Calculated properties

Calculations on CrCo3Tl2Se4 in P-4m2 with rev-vdW-DF2 (remark: doubtful) yield a density of states within about 0.2 eV of the Fermi level of 0.516 states/eV per atom, a spin polarisation near the Fermi level of 40.69 % and a largest spin moment on one atom of 2.593 μB. Calculations on AgAu2Sn in Pmm2 (+2.4% uniaxial strain along [010]) with PBEsol yield a density of states within about 0.2 eV of the Fermi level of 0.288 states/eV per atom. Calculations on TaNb2CN2 in Imm2 (+3% biaxial strain in the (001) plane) with PBE yield a density of states within about 0.2 eV of the Fermi level of 0.343 states/eV per atom. With PBEsol, we obtain for AuCu3-type LaPd3 (remark: doubtful) a density of states within about 0.2 eV of the Fermi level of 0.240 states/eV per atom and a mean Fermi velocity of 7.320 10⁵ m/s. As measured, unstrained Fe4N (Pm-3m) has an ordered moment of 2 μB (for Fe, face-centre site next to N, approximate). Calculations on cubic Fe4N in Pm-3m (+0.5% axial strain in the [001] direction) with PBE yield a density of states within about 0.2 eV of the Fermi level of 0.868 states/eV per atom, a spin polarisation near the Fermi level of -66.80 % and a largest spin moment on one atom of 2.944 μB. Calculations on monoclinic Pt2Ir2SiGe3 in Pm (using the Pt2Ni2SiGe3 cell parameters) with PBE yield a density of states within about 0.2 eV of the Fermi level of 0.152 states/eV per atom. Calculations on hexagonal Fe6GaBi in P-6m2 (ferromagnetic configuration) with PW91 yield a density of states within about 0.2 eV of the Fermi level of 0.707 states/eV per atom, a spin polarisation near the Fermi level of -9.90 % and a largest spin moment on one atom of 2.205 μB. With PBEsol, we obtain for MnP-type WP in Pnma a density of states within about 0.2 eV of the Fermi level of 0.396 states/eV per atom.